First-principles data

r2SCAN + dilute-defect thermodynamics predicts that a Si(Co) center in CoSi2 (cobalt disilicide) in Fm-3m (remark: not checked against measurements) has an apparent defect formation energy at 300 °C, stoichiometric composition of 0.57 eV, an effective formation energy at 300 °C with 0.2 at.% excess Co of 1.51 eV and an effective formation energy at 300 °C with 0.2 at.% excess Si of 0.00 eV.
PBEsol + dilute-defect thermodynamics predicts that a Mo(i) center in Mo5Si3 (pentamolybdenum trisilicide) in I4/mcm (in an open site, not as a dumbbell, lowest such form found) (remark: not checked against measurements) has an apparent defect formation energy at 300 °C, stoichiometric composition of 6.19 eV, an effective formation energy at 300 °C with 0.2 at.% excess Mo of 5.69 eV and an effective formation energy at 300 °C with 0.2 at.% excess Si of 6.71 eV.
r2SCAN + dilute-defect thermodynamics gives an Al(i) center in Al3Zr4 in P6/mmm (Al-Zr dumbbell on Zr's site, oriented about ⟨120⟩) (remark: not checked against measurements; uses lower magnetic states in which it wasn't relaxed) an apparent defect formation energy at 300 °C, stoichiometric composition of 4.30 eV, an effective formation energy at 300 °C with 0.2 at.% excess Al of 3.39 eV and an effective formation energy at 300 °C with 0.2 at.% excess Zr of 5.21 eV.
r2SCAN + dilute-defect thermodynamics predicts that interstitial Ti in TiSi2 in Fddd (Ti-Si dumbbell on Si's site, lowest such form found, with a the shortest axis and c the longest) (remark: not checked against measurements) has an apparent defect formation energy at 300 °C, stoichiometric composition of 3.80 eV, an effective formation energy at 300 °C with 0.2 at.% excess Si of 5.94 eV and an effective formation energy at 300 °C with 0.2 at.% excess Ti of 2.24 eV.
r2SCAN + dilute-defect thermodynamics gives a V(Si) center in Zr2Si (dizirconium silicide) in I4/mcm (remark: this method missed its lab check on diffusion in compounds; uses lower magnetic states in which it wasn't relaxed) an apparent defect formation energy at 300 °C, stoichiometric composition of 2.51 eV, an effective formation energy at 300 °C with 0.2 at.% excess Si of 4.19 eV and an effective formation energy at 300 °C with 0.2 at.% excess Zr of 0.20 eV.
RPBE + dilute-defect thermodynamics predicts that a Ni(i) center in NiSi2 (nickel disilicide) in Fm-3m (in an open site, not as a dumbbell, lowest such form found) (remark: not checked against measurements; which defect holds an off-stoichiometry is unsure) has an apparent defect formation energy at 300 °C, stoichiometric composition of 2.19 eV, an effective formation energy at 300 °C with 0.2 at.% excess Ni of 1.56 eV and an effective formation energy at 300 °C with 0.2 at.% excess Si of 2.89 eV.
RPBE + dilute-defect thermodynamics gives a V(Al) center in Al3Cu2 in P-3m1 (site of multiplicity 2 and symmetry 3m.) (remark: the same calculation in r2SCAN missed its lab check on diffusion in compounds) an apparent defect formation energy at 300 °C, stoichiometric composition of 0.58 eV, an effective formation energy at 300 °C with 0.2 at.% excess Al of 0.59 eV and an effective formation energy at 300 °C with 0.2 at.% excess Cu of 0.58 eV.
r2SCAN + dilute-defect thermodynamics predicts that a Nb(i) center in Al3Nb (niobium trialuminide) in I4/mmm (in an open site, not as a dumbbell, lowest such form found, D022 structure) (remark: not checked against measurements) has an apparent defect formation energy at 300 °C, stoichiometric composition of 7.31 eV, an effective formation energy at 300 °C with 0.2 at.% excess Al of 9.18 eV and an effective formation energy at 300 °C with 0.2 at.% excess Nb of 5.91 eV.
PBEsol + dilute-defect thermodynamics predicts that a Ni(Al) center in Al3Ni5 in Cmmm (site of multiplicity 4 and symmetry m2m, with the a axis shorter than b) (remark: not checked against measurements) has an apparent defect formation energy at 300 °C, stoichiometric composition of 1.02 eV, an effective formation energy at 300 °C with 0.2 at.% excess Al of 1.46 eV and an effective formation energy at 300 °C with 0.2 at.% excess Ni of 0.58 eV.
PBEsol + dilute-defect thermodynamics gives an Al(i) center in Al3Pd2 in P-3m1 (in an open site, not as a dumbbell, lowest such form found) (remark: not checked against measurements) an apparent defect formation energy at 300 °C, stoichiometric composition of 0.47 eV, an effective formation energy at 300 °C with 0.2 at.% excess Al of 0.22 eV and an effective formation energy at 300 °C with 0.2 at.% excess Pd of 0.78 eV.
PBEsol + dilute-defect thermodynamics predicts that a Si(V) center in VSi2 (vanadium disilicide) in P6_222 (remark: not checked against measurements) has an apparent defect formation energy at 300 °C, stoichiometric composition of 3.26 eV, an effective formation energy at 300 °C with 0.2 at.% excess Si of 0.10 eV and an effective formation energy at 300 °C with 0.2 at.% excess V of 5.35 eV.
PBEsol + dilute-defect thermodynamics gives a V(Si) center in NbSi2 (niobium disilicide) in P6_222 (remark: the same calculation in r2SCAN missed its lab check on diffusion in compounds) an apparent defect formation energy at 300 °C, stoichiometric composition of 2.50 eV, an effective formation energy at 300 °C with 0.2 at.% excess Nb of 1.38 eV and an effective formation energy at 300 °C with 0.2 at.% excess Si of 3.58 eV.